Computed values

HSE06 run on pectolite (Ca2HNaO9Si3), hydrogen monovacancy finished: (0/+) defect level above the top of the valence band = 0.77 eV, (0/+) defect level below the bottom of the conduction band = 5.99 eV, (-/0) defect level above the top of the valence band = 1.67 eV, (-/0) defect level below the bottom of the conduction band = 5.09 eV
r²SCAN+rVV10 run on SiTe2 (100) surface in Ibam, No. 72, Te-terminated, with Si beneath, from the bulk band edges finished: ionisation energy = 5.2 eV
r²SCAN run on beta-GeN2Sr2 (010) surface, Sr-terminated, with N beneath finished: displacement of surface strontium atoms away from the middle of the slab = -0.07 Å
r²SCAN with HSE06 band edges run on hexagonal perovskite Ba5O15Ta4, tantalum monovacancy, 2d site at (1/3, 2/3, 0.9), at the chemical potential limit minimizing the defect formation energy (remark: further charges may be stable) finished: E_form (E_F at midgap) = 1.07 eV
r²SCAN+rVV10 run on BaSrMgPd in R3m finished: monolayer thickness t (top to bottom atomic plane) = 4.37 Å, single-layer strain on separation from the parent crystal = -0.2 %, interlayer d-spacing of the bulk = 8.28 Å, nearest atom-pair distance across the interlayer gap = 4.69 Å
HSE06 run on Mg5SeTe4 (10-10) surface in P3m1, No. 156, Mg5Te3Se2-terminated, with Mg5Te5 beneath, from the bulk band edges finished: ionisation energy = 6.1 eV
r²SCAN run on HgNd2O4 (311) surface in C2/m, No. 12, terminated by 0.5 O (out of NdO), with a half-occupied layer of Hg, O, NdO0.5 (out of NdO) and NdO beneath finished: surface energy γ = 0.9 J/m2
r²SCAN run on GePtSr in P2_13, No. 198, neutral platinum monovacancy, in the platinum-rich limit finished: unrelaxed formation energy E_f = 2.69 eV, change in total magnetization = 0.0 Bohr magnetons
HSE06 run on AuInTi (110) surface in F-43m, No. 216, AuInTi-terminated, with AuInTi beneath, from the bulk band edges finished: ionisation energy = 4.7 eV
r²SCAN with HSE06 band edges run on Al7BN8 in Cm, Sn on Al's site, site 4b at 0.34 0.24 0.17, in the growth that favours it most finished: E_form (E_F at midgap) = 1.94 eV
r²SCAN run on luzonite AlAs4Ga3 finished: d_NN(Al–As) = 2.45 Å, d_NN(Ga–As) = 2.46 Å
r²SCAN with HSE06 band edges run on Ba2O8Si3 in P2_1/c, No. 14, arsenic on the silicon site, 4e site (0.15, 0.18, 0.39) finished: (-/+) defect level above the top of the valence band = 3.59 eV, (-/+) defect level below the bottom of the conduction band = 2.71 eV